SnSbSe3 (R3m) by r2SCAN+rVV10 => ε_2^inter(0.5 eV) 6.3, ε_2^inter(0.75 eV) 31, ε_2^inter(1 eV) 14, ε_2^inter(1.25 eV) 4.6, ε_2^inter(1.5 eV) 4.0, ε_2^inter(2 eV) 22
Ag2BaMg2 (No. 139) by DFT-r2SCAN => ε_2^inter(3 eV) 3.9, ε_2^inter(5 eV) 2.5
Al12AuLa4 (No. 229) by DFT-r2SCAN => ε_2^inter(3 eV) 16, ε_2^inter(5 eV) 7.6
Y5RhAg4 (P4/mmm) by DFT-r2SCAN => ε_2^inter(3 eV) 6.5, ε_2^inter(5 eV) 7.2
Br7Cs2RbTl2 (No. 139) by r2SCAN+rVV10 => ε_2^inter(0.5 eV) 6.8, ε_2^inter(0.75 eV) 0.86, ε_2^inter(1 eV) 0.00, ε_2^inter(1.25 eV) 0.00, ε_2^inter(1.5 eV) 0.00, ε_2^inter(2 eV) 0.70
AgIn4Pd3Sr2 (No. 115) by DFT-r2SCAN => ε_2^inter(3 eV) 4.8, ε_2^inter(5 eV) 4.3
HfRhPtIn (F-43m) by DFT-r2SCAN => ε_2^inter(3 eV) 15, ε_2^inter(5 eV) 13
AuGe2LaPd (No. 129) by DFT-r2SCAN => ε_2^inter(0.5 eV) 40, ε_2^inter(0.75 eV) 32, ε_2^inter(1 eV) 25, ε_2^inter(1.25 eV) 16, ε_2^inter(1.5 eV) 15, ε_2^inter(2 eV) 15
Co3La2Sn (No. 166) by DFT-r2SCAN => ε_2^inter(3 eV) 16, ε_2^inter(5 eV) 7.3
BGeLa2Pt6 (No. 107) by DFT-r2SCAN => ε_2^inter(3 eV) 15, ε_2^inter(5 eV) 7.4
LaCoRu (Imma) by DFT-r2SCAN => ε_2^inter(0.5 eV) 51, ε_2^inter(0.75 eV) 38, ε_2^inter(1 eV) 34, ε_2^inter(1.25 eV) 36, ε_2^inter(1.5 eV) 35, ε_2^inter(2 eV) 30
MnNi9Si2 (No. 123) by DFT-r2SCAN => ε_2^inter(0.5 eV) 73, ε_2^inter(0.75 eV) 69, ε_2^inter(1 eV) 52, ε_2^inter(1.25 eV) 42, ε_2^inter(1.5 eV) 38, ε_2^inter(2 eV) 27
AuPt (No. 166) by DFT-r2SCAN => ε_2^inter(0.5 eV) 93, ε_2^inter(0.75 eV) 73, ε_2^inter(1 eV) 50, ε_2^inter(1.25 eV) 29, ε_2^inter(1.5 eV) 25, ε_2^inter(2 eV) 16
CoFeGaNi (No. 216) by DFT-r2SCAN => ε_2^inter(0.5 eV) 11, ε_2^inter(0.75 eV) 3.2, ε_2^inter(1 eV) 2.9, ε_2^inter(1.25 eV) 8.2, ε_2^inter(1.5 eV) 12, ε_2^inter(2 eV) 17
CoIrLa6Sn2 (No. 12) by DFT-r2SCAN => ε_2^inter(0.5 eV) 45, ε_2^inter(0.75 eV) 21, ε_2^inter(1 eV) 18, ε_2^inter(1.25 eV) 24, ε_2^inter(1.5 eV) 23, ε_2^inter(2 eV) 19
CaCoRhSi2 (No. 119) by DFT-r2SCAN => ε_2^inter(3 eV) 13, ε_2^inter(5 eV) 6.1
C2Sb2TiZr3 (No. 156) by DFT-r2SCAN => ε_2^inter(3 eV) 12, ε_2^inter(5 eV) 11
GdMg (No. 123) by DFT-r2SCAN => ε_2^inter(3 eV) 14, ε_2^inter(5 eV) 3.4
Ag4MgSrZn2 (No. 166) by DFT-r2SCAN => ε_2^inter(0.5 eV) 60, ε_2^inter(0.75 eV) 31, ε_2^inter(1 eV) 19, ε_2^inter(1.25 eV) 19, ε_2^inter(1.5 eV) 12, ε_2^inter(2 eV) 7.3
La3Pd3Pt (No. 44) by DFT-r2SCAN => ε_2^inter(0.5 eV) 64, ε_2^inter(0.75 eV) 31, ε_2^inter(1 eV) 20, ε_2^inter(1.25 eV) 17, ε_2^inter(1.5 eV) 15, ε_2^inter(2 eV) 17
GaPt2Sr2 (No. 71) by DFT-r2SCAN => ε_2^inter(3 eV) 8.3, ε_2^inter(5 eV) 5.6
Co5Zn4 (No. 139) by DFT-r2SCAN => ε_2^inter(0.5 eV) 73, ε_2^inter(0.75 eV) 33, ε_2^inter(1 eV) 23, ε_2^inter(1.25 eV) 20, ε_2^inter(1.5 eV) 18, ε_2^inter(2 eV) 17
AlAuHf (No. 189) by DFT-r2SCAN => ε_2^inter(0.5 eV) 40, ε_2^inter(0.75 eV) 32, ε_2^inter(1 eV) 26, ε_2^inter(1.25 eV) 33, ε_2^inter(1.5 eV) 32, ε_2^inter(2 eV) 21
Ca2Ni3PdP4 (P-4m2) by DFT-r2SCAN => ε_2^inter(3 eV) 7.0, ε_2^inter(5 eV) 7.6